Calculations on the gas-phase dissociation ZnClI → ZnCl + I with PBE0-D3(BJ)//ωB97X-D3(BJ) (remark: not checked against measurements) yield a bond cleavage energy at 0 K of 3.24 eV.

With HSE06 on r²SCAN geometries, we obtain for an In atom (bonded to 5 O; to 6 O without the defect; 2.73 Å from the defect) at an O vacancy holding one H (charge +1; as H on metal; the missing O was bonded to 2 In and 1 Ga; nearest metals Ga at 2.0 Å, In at 2.1 Å, In at 2.7 Å, Ga at 3.0 Å and Zn at 3.3 Å) in InGaZnO4 in a low-density amorphous state at 5.53 g/cm³ (remark: such values missed their lab check, which had only other elements; a learned potential made the glass) an indium-115 quadrupolar coupling C_Q of 245 MHz.

Calculations on B on Si's site next to N on Si's site in diamond cubic Si (Fd-3m) (charge -1, spin 1/2, about C3v symmetry) with DD-PBE0 on HSE06 geometries (remark: sensitive to the k-mesh) yield a total spin-up minus spin-down population of the B atoms of 0.35 electrons, a total spin-up minus spin-down population of the N atoms of 0.03 electrons and a total spin-up minus spin-down population of the Si atoms of 0.62 electrons.

With scalar-relativistic MP2, we obtain for the isolated neutral P–Ni diatomic system (lowest-energy spin-unrestricted solution found) (remark: less sure, as one determinant describes the pair poorly; unlike r2SCAN's) a N↑ − N↓ at 1.5 Å separation of 3.

Calculations on a slab model of the orthorhombic Pca21 ZrO2 (001) surface (free-standing, 6 cation layers) (polar c axis, 1×2 supercell, 2 OH⁻ adsorbed on the positive surface and as many H⁺ on the negative, 1 Sr substituting for Zr and 1 O vacancy, all per 53 Å² cell, dopants in the central layers) with r²SCAN on r²SCAN+rVV10 geometries (remark: not checked against measurements; sensitive to the arrangement of H; its sign can depend on which middle layer the dopants took) yield a change in vacuum-level offset upon doping (positive-polarization face minus negative-polarization face) of -1.40 eV.

Calculations on an O atom (bonded to 3 In and 1 Zn; 2.68 Å from the defect) at an O vacancy holding one H (charge -1; as H on metal; the missing O was bonded to 3 In and 1 Zn; nearest metals In at 1.8 Å, In at 2.0 Å, Zn at 2.1 Å, In at 3.2 Å and In at 3.4 Å) in amorphous In-Zn oxide (In:Zn = 2:1) with LAK on r²SCAN geometries (remark: such values missed their lab check; a learned potential made the glass; it may ionize in a larger cell; metals trap two of the electrons, and in HSE06 such forms are almost never as stable as charge +1; includes a lasting rearrangement of the glass) yield a C_Q(¹⁷O) of -1.30 MHz.

With LAK on r²SCAN geometries, we obtain for a Zn atom (neighbours O at 1.97, 2.00, 2.04 and 2.05 Å; H at 2.11 Å; nearest metal Zn at 2.85 Å; 2.11 Å from the defect) at interstitial H (charge 0; as H on metal; nearest metals Zn at 1.6 Å, Zn at 2.1 Å, Zn at 2.8 Å, Zn at 3.2 Å and In at 3.3 Å) in a-InGaZnO (In:Ga:Zn = 1:1:2) (remark: a learned potential made the glass; the structure isn't a minimum in HSE06; the isotropic part lacks core polarization; this form is never the stable one in HSE06) a ⁶⁷Zn isotropic hyperfine parameter A_iso of -22.2 MHz, a principal value of A(⁶⁷Zn) with the smallest magnitude of -19.3 MHz, a zinc-67 principal hyperfine parameter A of intermediate magnitude of -20.4 MHz and a principal ⁶⁷Zn hyperfine coupling constant of largest magnitude of -26.8 MHz.

Calculations on the first intermediate in the aqueous cleavage of the Si-O bond of Si(CH=CH2)(OH)2-OSiH3 (a cluster model of a low-k film or a silane's monolayer) by water (helped by H3PO4) (3 further explicit waters, etchant at 1 mol/L, associative path; at this point: adduct) with ωB97M-V/SMD//B3LYP-D4 yield a Wiberg bond index (WBI) for the Si-O bond to the departing group of 0.56, an intrinsic atomic orbital partial charge on the central silicon atom of 1.76 e and an IAO charge on the leaving O of -1.00 e.

Calculations on O at an interstitial site in amorphous In-Ga oxide (In:Ga = 1:1 at. ratio) (at a site where it rests at charge 0 as a peroxide ion, with O bonded to Ga at 1.96 Å, Ga at 2.01 Å, and O bonded to Ga at 1.89 Å, Fermi level at the conduction band minimum, against ½O2) with HSE06 hybrid DFT (remark: a learned potential made the glass; not checked against measurements, and a related check on crystals missed; one site in one model) yield an energy required to form the defect in charge state 0 of 1.12 eV and an energy required to form the defect in charge state -2 of -0.72 eV.

Calculations on gaseous WOI4 with PBE0-D3(BJ) yield a μ of 0.82 D, an energy of the highest-lying occupied molecular orbital of -7.07 eV, a calculated E_gap (HOMO-LUMO) of 2.05 eV, a zero-point vibrational correction of 15.5 kJ mol⁻¹, a standard molar entropy at 298 K of 455 J/(mol K) and a harmonic frequency of the mode with the highest IR intensity of 191 cm⁻¹.

With HSE06 on r²SCAN geometries, we obtain for an O atom (bonded to 1 In, 1 Ga and 2 Zn; 3.42 Å from the defect) at an O vacancy holding one H (charge -1; as H on metal; the missing O was bonded to 2 Ga and 1 Zn; nearest metals Ga at 1.8 Å, Zn at 2.0 Å, Ga at 2.4 Å, Zn at 2.5 Å and Zn at 3.1 Å) in amorphous In-Ga-Zn oxide (In:Ga:Zn = 1:3:6) (remark: such values missed their lab check; a learned potential made the glass; it may ionize in a larger cell; metals trap two of the electrons, and in HSE06 such forms are almost never as stable as charge +1) a C_Q(¹⁷O) of -2.60 MHz.

Calculations on CaGaSn (P6_3/mmc) (r2SCAN-relaxed structure) with HSE06 + Boltzmann transport with a constant mean free path (remark: the same calculation in r2SCAN missed its lab check) yield a 1/(e·abs(mean RH)) at 295 K of 0.158 ×10²² cm⁻³ and a Hall mobility per nm of mean free path at 295 K of 3.92 cm2/V·s.

Calculations on the gas-phase dissociation GaMe(OH) → GaMe + OH with PBE0-D3(BJ)//ωB97X-D3(BJ) (remark: not checked against measurements) yield a bond cleavage energy at 0 K of 2.89 eV.

With r2SCAN meta-GGA, we obtain for Sb on Zn's site in wurtzite ZnO (P63mc) (charge +3) an on-site spring constant k_min of antimony in the most compliant direction of 32.8 eV/Å², an on-site force constant of Sb along the intermediate principal axis of 39.3 eV/Å² and a maximum principal value of the onsite force-constant tensor Φii of the antimony atom of 39.3 eV/Å².

Calculations on the etch step HCl(g) → Cl (on 1 Ta) + H (on 1 N) (HCl splitting its H-Cl bond, starting over Ta and N) on bare cubic TaN(100), distorted (in-plane supercell area: 1.54 nm2) with RPBE//r²SCAN+rVV10 (remark: not checked against measurements; its electronic state is in doubt; the ideal slab's distortion is peculiar to this cell) yield a reaction energy referenced to the separated reactants of -1.61 eV.

With optB88-vdW//rev-vdW-DF2, we obtain for the dissociation step *AlH(CH3)2 → *AlH(CH3) + *CH3 on the (110) facet of IrAl terminated by both Al and Ir (remark: the same calculation in rev-vdW-DF2 missed its lab check; it probably has a faster way to split) a transition-state energy relative to the gas-phase reactant of -2.36 eV.